r²SCAN gives an O atom (bonded to 2 In, 1 Ga and 1 Zn; 3.03 Å from the defect) at an O vacancy holding one H (charge +1; as H on metal; the missing O was bonded to 1 In, 1 Ga and 1 Zn; nearest metals Ga at 1.7 Å, Zn at 2.0 Å, In at 2.3 Å, Ga at 2.8 Å and Ga at 3.3 Å) in low-density amorphous structure of InGaZnO$_{4}$ at 5.53 grams per cubic centimetre (remark: such values missed their lab check; a learned potential made the glass; includes a lasting rearrangement of the glass) an electric quadrupole coupling constant C_Q of the O-17 nucleus of -1.72 MHz and a quadrupole asymmetry parameter η of 0.85. LAK gives Lu$_{5}$In$_{3}$ [P6$_{3}$/mcm] (at the r2SCAN equilibrium geometry) (remark: a lower, magnetic state may exist) an a-axis ρ₀λ figure of merit in the constant-mean-free-path approximation of 26.5 ×10⁻¹⁶ Ω m², a product of bulk resistivity and electron mean free path for current along c, with constant mean free path of 21.3 ×10⁻¹⁶ Ω m² and a ρλ product (constant mean free path, from the direction-averaged conductivity) of 24.5 ×10⁻¹⁶ Ω m². HSE06 gives an O vacancy with added 2 F near the interface of SiO2 on the polar faces of 4H-SiC (a-SiO$_{2}$, 0.9 Å from interface 1 with the Si-terminated (0001) face of 4H-SiC) (remark: one site in one model; not checked against measurements) a binding energy (positive if bound) relative to 2 separate atoms of interstitial F 3.2 Å into the amorphous SiO2 (Fermi level at the VBM of 4H-SiC) of 7.31 eV, a binding energy (positive if bound) relative to 2 separate atoms of interstitial F 3.2 Å into the amorphous SiO2 (Fermi level at mid-gap of 4H-SiC) of 5.20 eV and a binding energy (positive if bound) relative to 2 separate atoms of interstitial F 3.2 Å into the amorphous SiO2 (Fermi level at the CBM of 4H-SiC) of 2.07 eV. ωB97M-V//r2SCAN+rVV10 predicts that the reaction Ga* + 3 F* + CH3CN(g) → Ga vacancy + GaF3(CH3CN)(g) at a top Ga atom (originally bonded to 3 F and 2 O) on fluorine-passivated β-Ga$_{2}$O$_{3}$(010) with 11.6 fluorine atoms per nm² (1.37 nm² supercell) (remark: not checked against measurements; the surface is metastable, as it has a lower form) has a net reaction energy per atom removed of 3.71 eV. HISS gives interstitial H in amorphous In-Ga-O with an In/Ga atomic ratio of 1/5 (average over sites) (remark: a learned potential made the glass; not checked against measurements; some of its traps are shallow in r2SCAN, and may ionise in a larger cell) a transition level ε(1+/1-) measured down from the CBM of -0.04 eV and an E$_{C}$ − ε(+1/-1) after any downhill hop in each charge state of -0.07 eV. LDA predicts that wurtzite GaN doped with O (6.25% of anion sites), charge-compensated by cation vacancies (2.08% of cation sites) (variable-cell relaxation to zero stress, Ga$_{47}$N$_{45}$O$_{3}$ supercell) (remark: not checked against measurements) has a thickness coupling coefficient kt² of 1.7 %. r²SCAN predicts that H diffusion in fcc Ag (bulk) (remark: this method missed its lab check) has an energy penalty for substitutional occupancy by H relative to its most stable state there of 0.67 eV and a relative stability of the H interstitial (energy above the lowest-energy H state there) of 0.00 eV. rev-vdW-DF2 predicts that the reaction MoO(NH2)Cl* → MoO(HCl)(NH)* on Mo/N-terminated β-Mo2N(001) (remark: this method missed its lab check) has a forward barrier E$_{a}$,fwd, referenced to the adsorbed reactant of 2.99 eV. transition-state theory on r2SCAN+rVV10 gives the reaction O-H* + MoO2Br2 → O-MoO2Br* + HBr at a full inhibitor layer of bis(dimethylamino)dimethylsilane (bound by SiMe2(NMe2)2 + H* → SiC4H12N* + C2H7N; 1.8 per nm²), less one molecule per cell, on non-crystalline Al$_{2}$O$_{3}$ with 7.2 surface OH groups per square nanometer (1.11 nm² supercell, gas pressure 10 Pa) (remark: not checked against measurements; one patch of a glass that a learned potential made; the slab has a lower form; with estimated vibrations) an Arrhenius activation energy of the reaction from the adsorbed state at 400 °C of 0.72 eV, a log10 of the attempt frequency for reaction from the adsorbed state in s⁻¹ at 400 °C of 13.2, a log10 of the forward rate constant from the adsorbed state (s⁻¹) at 400 °C of 7.8, a log10 of the rate constant of the reverse reaction in s⁻¹ at 400 °C of 9.2, an Arrhenius activation energy for desorption of the gaseous product at 400 °C of 0.32 eV and a log10(ν$_{des}$ / s⁻¹) of the gaseous product at 400 °C of 14.8. r²SCAN predicts that an O atom (bonded to 1 In and 3 Zn; 3.57 Å from the defect) at an O vacancy holding one H (charge +1; as H on metal; the missing O was bonded to 1 In and 3 Zn; nearest metals Zn at 1.9 Å, Zn at 2.0 Å, Zn at 2.2 Å, In at 2.4 Å and Zn at 3.0 Å) in In-Zn-O in the amorphous phase (In:Zn at. ratio 1:1) (remark: such values missed their lab check; a learned potential made the glass; the sign means little, as η is near 1) has an electric quadrupole coupling constant C_Q of the O-17 nucleus of -2.93 MHz and a quadrupole asymmetry parameter η of 0.93. scalar-relativistic r2SCAN predicts that a neutral B atom interacting with a neutral Sn atom in vacuum (lowest-energy electronic state found) has a highest occupied molecular orbital energy at a separation of 1.5 Å of -5.65 eV, a highest occupied molecular orbital energy at a separation of 1.6 Å of -5.41 eV, a highest occupied molecular orbital energy at a separation of 1.8 Å of -5.15 eV and a highest occupied molecular orbital energy at a separation of 2 Å of -5.34 eV. HISS predicts that a near-interface Si dangling bond with three O back-bonds at SiO$_{2}$/Si-strained Si$_{0.75}$Ge$_{0.25}$(110) (4.3 Å into the amorphous SiO2 from interface 2, total charge 0, reaction: Si• + NH3 → Si-NH2 + H) (remark: one path at one site in one model; the bonds that change differ from those named; an end point may not be fully relaxed; the products have a lower arrangement; not checked against measurements) has a final-state energy relative to the isolated neutral dangling bond and gas-phase NH$_{3}$ of -0.11 eV. r²SCAN predicts that polar orthorhombic (Pca21) ZrO$_{2}$ with Ce on 6.25% of the cation sites (Zr$_{30}$Ce$_{2}$O$_{64}$ SQS (one configuration), (111) film, in-plane strain -3% biaxial, single domain, long axis labelled 1, polarization axis labelled 3 with its sense taken from the fluorite parent) (remark: not checked against measurements) has a d$_{33}$,f along the film normal of -7.49 pm/V. r2SCAN ΔSCF predicts that Te on O's site in wurtzite ZnO [P63mc] (charge 0, atom: O with 5 Zn at 2.00 to 2.59 Å, 5.1 Å from the defect) (remark: such values missed their lab check) has an O 1s core-level binding energy shift from the defect-free crystal of 0.05 eV, an initial-state contribution to the O 1s core-level shift relative to the perfect crystal of 0.15 eV and a screening contribution to the O 1s binding-energy shift with respect to the pristine crystal of -0.10 eV. ωB97X-D3(BJ) predicts that gaseous SiF(NMe2)2⁺ (singlet, cation of: bis(dimethylamido)fluorosilicon) has a zero-point energy of 4.690 eV. r2SCAN+rVV10 gives Si(100)-(2×1) with one Cl on each dimer atom and adsorbed Mo(C$_{6}$H$_{6}$)$_{2}$ (associative (non-dissociative) adsorption at 0.85 nm⁻²) (remark: not checked against measurements; the gap nearly closes, so it's sensitive to the cell and method) an adsorption energy (negative if bound) of -0.93 eV.